Simulation summary

At the HSE06 level, Al4N3P in P3m1 (at 3 GPa) (remark: without LO-TO splitting) shows a highest phonon wavenumber at q = 0 (without LO–TO splitting) of 809 cm⁻¹.

At the PET-MAD-S 1.6+D3(BJ) (machine-learned potential) level, MgZn4Se2Te3 in R3m, No. 160 (remark: without LO-TO splitting) shows a highest phonon wavenumber at q = 0 (without LO–TO splitting) of 302 cm⁻¹.

At the r2SCAN level, LaPdMnGe2 in I-4m2, No. 119 (pressurized to 5 GPa) (remark: without LO-TO splitting) shows a highest phonon wavenumber at q = 0 (without LO–TO splitting) of 240 cm⁻¹.

According to rVV10, Ga7AlS8 in P3m1 (-1% uniaxial strain along [11-20]) (remark: without LO-TO splitting) has a highest phonon wavenumber at q = 0 (without LO–TO splitting) of 439 cm⁻¹.